Task: estimate the r2SCAN result for Cd3Al2Si3O12 (Ia-3d).
Answer: highest phonon frequency ω_max 1004 cm⁻¹, ⟨ωph⟩ 451 cm⁻¹, Debye temperature from the mean phonon frequency 866 K, width of the widest forbidden frequency range between phonon bands 166 cm⁻¹, zero-point vibrational energy 83.9 meV per atom and heat capacity per unit mass at constant volume and 298 K 0.507 J g⁻¹ K⁻¹

Task: estimate the r2SCAN+rVV10 result for SrPS4 (P-1).
Answer: highest phonon frequency ω_max 637 cm⁻¹, frequency of the highest longitudinal optical (LO) mode at the Γ point 637 cm⁻¹, ⟨ωph⟩ 244 cm⁻¹, Debye temperature from the mean phonon frequency 468 K, width of the widest forbidden frequency range between phonon bands 98 cm⁻¹ and zero-point vibrational energy 45.3 meV per atom

Task: estimate the r2SCAN result for perovskite CsCaH3 (Pm-3m).
Answer: highest phonon frequency ω_max 1244 cm⁻¹, frequency of the highest longitudinal optical (LO) mode at the Γ point 1121 cm⁻¹, ⟨ωph⟩ 480 cm⁻¹, Debye temperature from the mean phonon frequency 921 K, width of the widest forbidden frequency range between phonon bands 247 cm⁻¹ and zero-point vibrational energy 89.3 meV per atom

Q: What does r2SCAN give for Pt5InSi (P4/mmm)?
A: The highest phonon frequency ω_max is 367 cm⁻¹, the ⟨ωph⟩ is 145 cm⁻¹, the Debye temperature from the mean phonon frequency is 278 K, the width of the widest forbidden frequency range between phonon bands is 135 cm⁻¹, the zero-point vibrational energy is 27.0 meV per atom and the heat capacity per unit mass at constant volume and 298 K is 0.148 J g⁻¹ K⁻¹.